DFT results

Crystal & Space group & Case & Functional & Remark & Result \\
\hline
BaTiSi3O9 & P-6c2 & interstitial hydrogen atom (H_i) & r2SCAN, against HSE06's band edges & - & donor energy level below the bottom of the conduction band 1.52 eV; depth of the defect's deepest level from the nearer band edge 1.52 eV; formation energy of interstitial H⁺ with the Fermi level at the valence band maximum (H2 gas reference) -1.95 eV \\
Na4Ag2MnCl8 & I4/mmm & gap: HSE06, wavelength: 589, thickness: 500 & r2SCAN+rVV10 with independent particles and HSE06's gap & - & spread in the absorption edge across light polarizations 0.81 eV; optical absorption coefficient α at 589 nm 0.00 per μm; theoretical maximum solar cell efficiency for a film 500 nm thick 0.0 %; high-frequency dielectric constant ε∞ in the independent-particle approximation 3.08; νd 35.0 \\
InAl3O6 & R3 & - & r2SCANh & - & theoretical band gap Eg 5.47 eV \\
KInO2 & R-3m & (10-14) face & DFT (r2SCAN) & on (10−14), O next to In, H to In and O & activation barrier Ea for H2O(ads) dissociation with the exchange-correlation functional employed 0.27 eV; transition state energy ETS of H2O cleavage (this trial's XC functional) -0.61 eV \\
HfTa2B2C2 & P63/mmc & - & DFT (r2SCAN) & - & bulk modulus K 306 GPa \\
In4Al2S9 & Cmc21 & - & r2SCAN+rVV10 & - & average volume per atom 22.8 Å^3/atom \\
MgAs2 & I4122 & (101) face & DFT (r2SCAN) & - & surface energy per unit area 0.74 J m⁻² \\
W4Si8N16F & P63/mmc & - & DFT (r2SCAN) & - & theoretical band gap Eg 0.00 eV \\
CsTiNb2W8Si22N44 & Pm & (010) face & DFT (r2SCAN) & - & WF 3.26 eV \\
MnTi3O8 & P-4m2 & - & DFT (r2SCAN) & the magnetic order is undecided & max. atomic moment 2.51 μ_B; saturation magnetisation μ_0M_s 0.26 T; energetic preference for ferromagnetism over the lowest-lying alternative ordering 0.0 meV per magnetic atom \\
CaMg2MoO6 & R3 & - & hybrid DFT (HSE06) & - & theoretical minimum vertical gap between the valence and conduction bands 3.90 eV \\
Ti4VO8 & P1 & - & r2SCAN+U & - & bulk modulus K 111 GPa \\
Zr5CSb3 & Pnma & - & DFT (r2SCAN) & - & elongation of the crystal's equilibrium form 1.3; flatness of the equilibrium crystal habit 2.15; percentage area of the main crystallographic form in the equilibrium habit 51 %; weighted surface energy of the Wulff shape 0.63 J m⁻²; E_f of a 5 nm nanoparticle -0.526 eV/atom; sphericity (Wulff construction) 0.79 \\
Mg2Ir2Zn & Immm & - & DFT (r2SCAN) & - & formation energy from the elements -0.32 eV/atom \\
ordered Sn0.75Ge0.25Te & R3m & - & r2SCAN+rVV10 & - & average volume per atom 31.2 Å^3/atom \\
CsGaTe2 & C2/c & interstitial hydrogen atom (H_i) & the study of a defect (r2SCAN, against HSE06's band edges) & - & E_f(defect) at EF = (EV + EC)/2 for the most favorable chemical potentials 1.82 eV \\